crystal; symmetry; theory; result
Mn₂Co₃Al; Cmmm, orthorhombic; MACE-MPA-0 (machine-learned potential); "shear modulus (Hill average) 102.4 GPa; Young's modulus (Hill average) 256.1 GPa; Poisson's ratio (Hill average) 0.250; longitudinal speed of sound in a polycrystal 6.464 km/s; transverse speed of sound in a polycrystal 3.731 km/s; elastic Debye temperature 541.7 K"
BaNbSbO₆; Cm, monoclinic; MACE-MPA-0+D3(BJ) (machine-learned potential); "shear modulus (Hill average) 38.52 GPa; Young's modulus (Hill average) 98.99 GPa; highest zone-centre vibration of the computed cell 810.0 cm⁻¹; energy of mixing from BaNb2O6 and BaSb2O6 in the C2/m structure 17.39 meV/atom; Poisson's ratio (Hill average) 0.285; longitudinal speed of sound in a polycrystal 5.015 km/s"
HfRuIr₆; P4/mmm, tetragonal; MACE-MPA-0 (machine-learned potential); "shear modulus (Hill average) 179.3 GPa; Young's modulus (Hill average) 454.3 GPa; elastic constant C11 573.2 GPa; elastic constant C12 173.2 GPa; elastic constant C13 228.6 GPa; elastic constant C33 515.0 GPa"
KTlSeS; Ima2; PET-OMAD-S (machine-learned potential); "shear modulus (Hill average) 10.89 GPa; Young's modulus (Hill average) 28.06 GPa; highest zone-centre vibration of the computed cell 266.6 cm⁻¹; energy of mixing from KTlSe2 and KTlS2 in the I4/mcm structure 5.382 meV/atom; Poisson's ratio (Hill average) 0.289; longitudinal speed of sound in a polycrystal 2.593 km/s"